{"formula": "Bi3BS6", "sg": "#36", "xc": "r2SCAN meta-GGA", "distance to the next valence band [eV]": 0.00}
{"formula": "Na5BrCl4", "sg": "R-3m", "xc": "r2SCAN meta-GGA", "distance to the next valence band [eV]": 0.00}
{"formula": "Na2PmYS4", "sg": "P2/m", "xc": "r2SCAN meta-GGA", "distance to the next valence band [eV]": 0.00}
{"formula": "AuBaKS2", "sg": "#13", "xc": "r²SCAN+rVV10", "distance to the next valence band [eV]": 0.00}
{"formula": "W2BiSmO9", "sg": "#62", "xc": "r2SCAN meta-GGA", "distance to the next valence band [eV]": 0.00}
{"formula": "C10H13BrO4S", "sg": "#2", "xc": "r²SCAN+rVV10", "distance to the next valence band [eV]": 0.01}
{"formula": "(NH4)2Zn(H2P2O7)2·2H2O", "sg": "#2", "xc": "r²SCAN+rVV10", "distance to the next valence band [eV]": 0.07}
{"formula": "C9H10ClN3O5Ru", "sg": "#2", "xc": "r²SCAN+rVV10", "distance to the next valence band [eV]": 0.06}
{"formula": "Sr3BaSb2O", "sg": "#107", "xc": "r²SCAN+rVV10", "distance to the next valence band [eV]": 0.00}
{"formula": "CsSeH", "sg": "#11", "xc": "r²SCAN+rVV10", "distance to the next valence band [eV]": 0.00}
{"formula": "C26H34N4O6S2", "sg": "P-1", "xc": "r²SCAN+rVV10", "distance to the next valence band [eV]": 0.02}
{"formula": "Ag2SrBaP2", "sg": "#164", "xc": "r²SCAN+rVV10", "distance to the next valence band [eV]": 0.00}
{"formula": "SrBa2Li4P4", "sg": "#71", "xc": "r2SCAN meta-GGA", "distance to the next valence band [eV]": 0.06}
{"formula": "CaOHCl", "sg": "#186", "xc": "r2SCAN meta-GGA", "distance to the next valence band [eV]": 0.00}
{"formula": "Ag6V2O5(AsO4)2", "sg": "C2/c", "xc": "r2SCAN meta-GGA", "distance to the next valence band [eV]": 0.00}
{"formula": "PtSiP", "sg": "#4", "xc": "r2SCAN meta-GGA", "distance to the next valence band [eV]": 0.00}
{"formula": "BaGe7P12", "sg": "R-3", "xc": "r2SCAN meta-GGA", "distance to the next valence band [eV]": 0.45}
{"formula": "Rb2ZnSe2O6", "sg": "#166", "xc": "r2SCAN meta-GGA", "distance to the next valence band [eV]": 0.03}
{"formula": "Rb4TeS", "sg": "#123", "xc": "r²SCAN+rVV10", "distance to the next valence band [eV]": 0.00}
{"formula": "In2CaF6", "sg": "#15", "xc": "r2SCAN meta-GGA", "distance to the next valence band [eV]": 0.48}
{"formula": "Pb2MgB2O6", "sg": "#12", "xc": "r2SCAN meta-GGA", "distance to the next valence band [eV]": 0.25}
{"formula": "AgRb2Br3", "sg": "#62", "xc": "r²SCAN+rVV10", "distance to the next valence band [eV]": 0.00}
{"formula": "AgLiGeF6", "sg": "#163", "xc": "r2SCAN meta-GGA", "distance to the next valence band [eV]": 0.00}
{"formula": "K6Br3Cl2F", "sg": "#12", "xc": "r²SCAN+rVV10", "distance to the next valence band [eV]": 0.00}
{"formula": "AgLaP2Se6", "sg": "#163", "xc": "r²SCAN+rVV10", "distance to the next valence band [eV]": 0.00}
{"formula": "YCaTlCl6", "sg": "#163", "xc": "r²SCAN+rVV10", "distance to the next valence band [eV]": 0.35}
{"formula": "PrHAt2", "sg": "#160", "xc": "r²SCAN+rVV10", "distance to the next valence band [eV]": 0.11}
{"formula": "AuF", "sg": "#141", "xc": "r2SCAN meta-GGA", "distance to the next valence band [eV]": 0.00}
{"formula": "Cs2LiIr(CN)6", "sg": "Fm-3m", "xc": "r2SCAN meta-GGA", "distance to the next valence band [eV]": 0.00}
{"formula": "KAl3(SO4)2(OH)6", "sg": "R-3m", "xc": "r2SCAN meta-GGA", "distance to the next valence band [eV]": 0.10}
{"formula": "C16H16N2O2Pd", "sg": "#14", "xc": "r²SCAN+rVV10", "distance to the next valence band [eV]": 0.00}
{"formula": "CaTbCuSe3", "sg": "Cmcm", "xc": "r2SCAN meta-GGA", "distance to the next valence band [eV]": 0.00}